Simulation summary

r2SCAN+rVV10 gives FeCoNi3Pt3 (space group C2/m) (remark: doubtful: the cell and its end members may not have kept one structure) an alloy formation enthalpy from the Fm-3m parent compounds FeCoPt6 and FeCoNi6 of -36.98 meV/atom.